Simulation summary

WFe₄Zn (space group F4̄3m), neutral zinc vacancy (V_Zn), periodic cell with 24 atoms
functional: DFT (PBEsol)
density of states within about 0.4 eV of the Fermi level: 0.968 states/eV per atom
spin polarisation near the Fermi level: -11.21 %
net spin moment of the cell: 21.46 μB
largest spin moment on one atom: 1.626 μB

CaNiCuSi₂ (space group I4̄m2)
functional: HSE06 hybrid DFT
density of states within about 0.4 eV of the Fermi level: 0.370 states/eV per atom

NbW₃S₇Se (space group Cm), neutral sulfur vacancy (V_S) (site 6 of 7), periodic cell with 24 atoms
functional: HSE06+D3(BJ)
density of states within about 0.4 eV of the Fermi level: 0.119 states/eV per atom

Sc₄Ir₃Ag (space group R3̄m), neutral scandium vacancy (V_Sc) (next to 3 Ag, 5 Ir and 6 Sc), periodic cell with 32 atoms
functional: r2SCAN+SOC
density of states within about 0.4 eV of the Fermi level: 0.463 states/eV per atom